Formula	Symmetry	Case	Method	Remark	Highest phonon wavenumber at q = 0 (without LO–TO splitting) [cm^-1]
Y2AlSi2	Immm	-	HSE06 hybrid DFT	without LO-TO splitting	386
rhombohedral Ta<sub>2</sub>NiAl<sub>3</sub>	R-3m	-	PET-OMat-S (machine-learned potential)	without LO-TO splitting	534
tetragonal Sr<sub>3</sub>AsClBr<sub>2</sub>	P4/mmm	-	HSEsol	without LO-TO splitting	171
cubic ZrFeRhGa	F-43m	at 6 GPa	r2SCAN meta-GGA	without LO-TO splitting	247
tetragonal Hf<sub>2</sub>N<sub>2</sub>O	I4/mmm	-	PET-OMAD-S (machine-learned potential)	without LO-TO splitting	787
Ba2AgCu	R3m	-	MACE-MPA-0 (machine-learned potential)	without LO-TO splitting	121
rhombohedral Cd<sub>2</sub>Zn<sub>3</sub>S<sub>3</sub>Se<sub>2</sub>	R3m	-	HSE06 hybrid DFT	without LO-TO splitting	323
triclinic ZnLuGaSe<sub>2</sub>STe	P1	-	PET-MAD-S 1.6 (machine-learned potential)	without LO-TO splitting	324
MoVTe4	P-6m2	-3% uniaxial strain along [1-100]	rVV10	without LO-TO splitting	283
tetragonal Sc<sub>5</sub>Co<sub>4</sub>Cu	P4/mmm	-	GGA-PBEsol	without LO-TO splitting	316
orthorhombic InAl<sub>4</sub>P<sub>3</sub>As<sub>2</sub>	Imm2	-3.6% biaxial strain in the (001) plane, other dimensions held	GGA-PBEsol	without LO-TO splitting	484
YFe2Ga2C	P4/mmm	-	HSE06 hybrid DFT	without LO-TO splitting	555
trigonal lithium hexafluorosilicate	P-31m	-	PET-MAD-S 1.6 (machine-learned potential)	without LO-TO splitting	692
orthorhombic Pb<sub>2</sub>Mg<sub>2</sub>STe<sub>2</sub>Se	Amm2	-	r2SCAN meta-GGA	without LO-TO splitting	275
RbBaBi	P63/mmc	-	AM05	without LO-TO splitting	99
tetragonal Cs<sub>2</sub>KZrOF<sub>5</sub>	I4mm	-	SevenNet-l3i5 (machine-learned potential)	without LO-TO splitting	763